Calculated properties

According to PET-OMAD-S (machine-learned potential), CdIn₄Bi₄S (R3m) has a ΔH_f of -0.03 eV/atom.
According to HSE, YPdAs (P6₃mc) has a ΔH_f of -1.43 eV/atom.
At the PBEsol+D3(BJ) level, BiIn₂SbTe₆ (Pm) (remark: doubtful: it includes the strain energy of another functional's geometry) shows a ΔH_f of -0.16 eV/atom.
At the HSE level, MgYCu₄ (F4̄3m) shows a ΔH_f of -0.23 eV/atom.
According to r²SCAN+D3(BJ), KLiBe₂As₂ (P3̄m1) (remark: doubtful: it includes the strain energy of another functional's geometry) has a ΔH_f of -0.54 eV/atom.
At the MACE-MPA-0 (machine-learned potential) level, CsLuS₂ (P6₃/mmc) shows a ΔH_f of -1.83 eV/atom.
At the HSE level, Ga₂B₄As₃Bi₃ (P3m1) (remark: doubtful: it includes the strain energy of another functional's geometry) shows a ΔH_f of 0.30 eV/atom.
According to OFR2, K2PdF3Br (Amm2) has a ΔH_f of -1.98 eV/atom.
At the optB86b-vdW level, LaTiNiAs2 (I-4m2) shows a ΔH_f of -0.96 eV/atom.
At the PET-OMAD-S (machine-learned potential) level, LuInSe2 (R3m) shows a ΔH_f of -1.12 eV/atom.
At the PET-MAD-S 1.6 (machine-learned potential) level, TiB₃N₄ (Pm) shows a ΔH_f of -1.10 eV/atom.
According to BEEF-vdW, WRuCo₂ (P4/mmm) has a ΔH_f of 0.00 eV/atom.
At the HSE level, Fr2Ga2P2O (C2/m) shows a ΔH_f of -0.83 eV/atom.
According to MACE-MPA-0 (machine-learned potential), La₂Ni₂Al (Immm) has a ΔH_f of -0.45 eV/atom.
According to HSE, Lu4CNO2 (I4/mmm) (remark: doubtful: it includes the strain energy of another functional's geometry) has a ΔH_f of -2.14 eV/atom.
According to r²SCAN+D3(BJ)-ATM, V3B4 (Immm) has a ΔH_f of -0.89 eV/atom. Measurements on it find a formation enthalpy of -486.6 kJ/mol (298 K).
According to r²SCAN, Zn2N (Pnnm) has a ΔH_f of 0.28 eV/atom.
According to MACE-MPA-0 (machine-learned potential), spinel copper(II) gallate has a ΔH_f of -1.58 eV/atom. Experiment gives it a formation enthalpy of -1228 kJ/mol (298 K).
At the AM05 level, Pb₄SSeTe₂ (R3m) (remark: doubtful: it includes the strain energy of another functional's geometry) shows a ΔH_f of -0.28 eV/atom.
According to GGA-PBEsol, Sr₂CoZnO₂Se₂ (P3m1) (remark: not the ground state) has a ΔH_f of -1.63 eV/atom.
According to r²SCAN+rVV10, TiMnIrNi (Pmmm) (remark: not the ground state) has a ΔH_f of -0.59 eV/atom.
At the optB86b-vdW level, Ti₂Ta₂C₃ (C2/m) (remark: doubtful: it includes the strain energy of another functional's geometry) shows a ΔH_f of -0.85 eV/atom.
At the HSE level, HfIrRhIn (I-4m2) shows a ΔH_f of -0.94 eV/atom.
At the HSE level, In₂SnO₅ (Cmcm) (remark: doubtful: it includes the strain energy of another functional's geometry) shows a ΔH_f of -1.61 eV/atom.